ωB97M-V//ωB97X-D3(BJ) predicts that gaseous As2H4 (name: diarsane) (remark: not checked against measurements) has an adiabatic electron affinity of 0.06 eV and an anion vertical detachment energy of 0.85 eV.
PBE0-D3(BJ)//ωB97X-D3(BJ) gives gaseous InCl3(CO) (name: carbonyltrichloroindium) (remark: not checked against measurements; the ion is at best metastable) an adiabatic electron affinity of 2.20 eV and an anion vertical detachment energy of 3.25 eV.
ωB97M-V//ωB97X-D3(BJ) predicts that gaseous Hf(SMe)3 (name: tris(methanethiolato)hafnium) (remark: not checked against measurements; a ground state's spin is unsure) has an adiabatic electron affinity of 0.76 eV.
ωB97M-V//ωB97X-D3(BJ) gives gaseous (SiMe2OMe)2O (name: 1,3-dimethoxytetramethyldisiloxane) (remark: not checked against measurements; the ion is at best metastable) an adiabatic electron affinity (the anion is in loosely held pieces) of -0.42 eV.
PBE0-D3(BJ)//ωB97X-D3(BJ) predicts that gaseous ZnEt(NMe2) (name: (dimethylamido)(ethyl)zinc) (remark: not checked against measurements; the ion is at best metastable) has an adiabatic electron affinity of -0.21 eV and an anion vertical detachment energy of 0.67 eV.
CCSD(T)//ωB97X-D3(BJ) gives gaseous ZrH3 (name: zirconium trihydride) (remark: not checked against measurements; a ground state's spin is unsure) an adiabatic electron affinity of 0.71 eV and an anion vertical detachment energy of 0.81 eV.
PBE0-D3(BJ)//ωB97X-D3(BJ) gives gaseous ClCN (name: cyanogen chloride) (remark: this method's mean absolute error is over its lab check's limit) an adiabatic electron affinity of 0.92 eV.
PBE0-D3(BJ)//ωB97X-D3(BJ) predicts that gaseous iPr-amd (name: the neutral radical of the N,N'-diisopropylacetamidinato ligand) (remark: this method's mean absolute error is over its lab check's limit) has an adiabatic electron affinity of 1.78 eV.
r²SCAN-D4//ωB97X-D3(BJ) predicts that gaseous Si(iPr)Cl3 (name: trichloro(isopropyl)silane) (remark: this method's mean absolute error is over its lab check's limit) has an adiabatic electron affinity of 0.45 eV.
r²SCAN-D4//ωB97X-D3(BJ) gives gaseous BH(NH2) (name: amidohydridoboron) (remark: not checked against measurements; more diffuse functions might bind the anion more; the ion is at best metastable) an adiabatic electron affinity of -0.32 eV and an anion vertical detachment energy of -0.10 eV.
ωB97M-V//ωB97X-D3(BJ) predicts that gaseous WOBr (name: bromooxotungsten) (remark: not checked against measurements; a ground state's spin is unsure) has an adiabatic electron affinity of 1.99 eV and an anion vertical detachment energy of 2.12 eV.
ωB97M-V//ωB97X-D3(BJ) predicts that gaseous SiF3(OH) (name: trifluoro(hydroxy)silane) (remark: not checked against measurements; the ion is at best metastable) has an adiabatic electron affinity of -0.66 eV and an anion vertical detachment energy of 1.94 eV.
B2GP-PLYP-D3(BJ)//ωB97X-D3(BJ) predicts that gaseous Hf(NEtMe)4 (name: tetrakis(ethylmethylamido)hafnium (TEMAH)) (remark: not checked against measurements; more diffuse functions might bind the anion more; the ion is at best metastable) has an adiabatic electron affinity of -0.84 eV and an anion vertical detachment energy of 0.09 eV.
ωB97M-V//ωB97X-D3(BJ) gives gaseous CH3CH2CHCH2CH2CH3 (remark: not checked against measurements; the ion is at best metastable) an adiabatic electron affinity of -0.02 eV.
ωB97M-V//ωB97X-D3(BJ) predicts that gaseous Ge(NHMe) (name: (methylamido)germanium) (remark: not checked against measurements; a ground state's spin is unsure) has an adiabatic electron affinity of 0.17 eV.
B2GP-PLYP-D3(BJ)//ωB97X-D3(BJ) gives gaseous SiMe2 (name: dimethylsilicon) an adiabatic electron affinity of 0.41 eV.